(0001) surface of β-Si3N4 bearing 6.0 NH2 and 6.0 NH per nm², with 4.0 NH2 per nm² replaced by F, one impact of a neutral 25 eV Ar atom, incident along the normal, aimed at a point 0.1 Å from the highest Si atom, on a line that passes 0.54 Å from H 0.8 Å above the top and 0.95 Å from N at the top, slab at 0 K, at the moment of the greatest force on the projectile / r2SCAN molecular dynamics (remark: one trajectory, not a mean) / force on the projectile 14.9 eV/Å / distance from the projectile to the nearest Si atom 1.90 Å / depth of the projectile (below the host's highest atom, negative above it) 0.00 Å
reconstructed F-terminated a-SiO2 surface, one impact of a neutral 5 eV O atom, incident along the normal, aimed at a point 0.1 Å from the highest Si atom, on a line that passes 0.89 Å from F 0.8 Å above the top and 0.10 Å from Si 0.4 Å below the top, slab at 0 K, at the moment of the greatest force on the projectile / r2SCAN molecular dynamics (remark: one trajectory, not a mean; a learned potential made the glass) / force on the projectile 8.5 eV/Å / distance from the projectile to the nearest F atom 1.61 Å / depth of the projectile (below the host's highest atom, negative above it) -2.04 Å
Si(111), with one H on each top Si atom, after 5.2 exchanges per nm² of H for Br, one impact of a neutral 25 eV Ar atom, incident along the normal, aimed at a point 0.1 Å from the highest Si atom, on a line that passes 0.11 Å from H 1.5 Å above the top and 0.10 Å from Si at the top, slab at 0 K, at the moment of the greatest force on the projectile / r2SCAN molecular dynamics (remark: one trajectory, not a mean) / force on the projectile 17.2 eV/Å / distance from the projectile to the nearest H atom 1.27 Å / depth of the projectile (below the host's highest atom, negative above it) -2.23 Å / kinetic energy of the projectile 15.26 eV
bare α-Al2O3(0001), one impact of a neutral 25 eV Ar atom, incident along the normal, on a line that passes 0.74 Å from O 0.1 Å below the top and 1.36 Å from Al at the top, slab at 0 K, at the moment of the greatest force on the projectile / r2SCAN molecular dynamics (remark: one trajectory, not a mean) / force on the projectile 28.1 eV/Å / distance from the projectile to the nearest O atom 1.71 Å / depth of the projectile (below the host's highest atom, negative above it) -1.01 Å
self-supported h-BN sheet one atomic layer thick, one impact of a neutral 5 eV Cl atom, incident along the normal, on a line that passes 0.71 Å from B at the top and 0.73 Å from N at the top, slab at 0 K, at the moment of the greatest force on the projectile / r2SCAN molecular dynamics (remark: one trajectory, not a mean) / force on the projectile 11.1 eV/Å / distance from the projectile to the nearest B atom 1.67 Å / depth of the projectile (below the host's highest atom, negative above it) -1.54 Å / kinetic energy of the projectile 0.95 eV
monolayer WSe2, one impact of a neutral 35 eV Ar atom, incident along the normal, aimed at a point 0.1 Å from the middle of the widest gap between the top atoms, on a line that passes 1.81 Å from Se at the top and 1.94 Å from Se at the top, slab at 0 K, at the moment of the greatest force on the projectile / r2SCAN molecular dynamics (remark: one trajectory, not a mean) / force on the projectile 15.5 eV/Å / distance from the projectile to the nearest Se atom 1.99 Å / depth of the projectile (below the host's highest atom, negative above it) -0.70 Å / kinetic energy of the projectile 21.61 eV
clean Pt(111) surface, one impact of a neutral 4 eV Xe atom, incident at 45° from the normal, on a line that passes 1.61 Å from Pt at the top and 0.84 Å from Pt at the top, slab at 0 K, at the moment of the greatest force on the projectile / r2SCAN molecular dynamics (remark: one trajectory, not a mean) / force on the projectile 7.0 eV/Å / distance from the projectile to the nearest Pt atom 2.28 Å / depth of the projectile (below the host's highest atom, negative above it) -2.23 Å / kinetic energy of the projectile 2.43 eV
Mo(110), with half a layer of O in threefold hollows (2×1), one impact of a neutral 25 eV Ar atom, incident along the normal, aimed at a point 0.1 Å from the highest atom, which is O, on a line that passes 0.10 Å from O 1.1 Å above the top and 1.65 Å from Mo at the top, slab at 0 K, at the moment of the greatest force on the projectile / r2SCAN molecular dynamics (remark: one trajectory, not a mean) / force on the projectile 24.7 eV/Å / distance from the projectile to the nearest O atom 1.56 Å / depth of the projectile (below the host's highest atom, negative above it) -2.15 Å / kinetic energy of the projectile 6.77 eV
GaN(0001) with 0.75 ML Cl (three per four top-layer Ga atoms), one impact of a neutral 15 eV Ar atom, incident along the normal, on a line that passes 1.42 Å from Cl 1.8 Å above the top and 0.16 Å from Ga 0.1 Å below the top, slab at 0 K, at the moment of the greatest force on the projectile / r2SCAN molecular dynamics (remark: one trajectory, not a mean) / force on the projectile 11.4 eV/Å / distance from the projectile to the nearest Cl atom 2.04 Å / depth of the projectile (below the host's highest atom, negative above it) -2.93 Å / kinetic energy of the projectile 8.54 eV
bare (100)-oriented TiN surface, one impact of a neutral 25 eV Cl atom, incident along the normal, on a line that passes 1.08 Å from N at the top and 1.12 Å from Ti 0.2 Å below the top, slab at 0 K, at the moment of the greatest force on the projectile / r2SCAN molecular dynamics (remark: one trajectory, not a mean) / force on the projectile 39.1 eV/Å / distance from the projectile to the nearest Ti atom 1.57 Å / depth of the projectile (below the host's highest atom, negative above it) -0.89 Å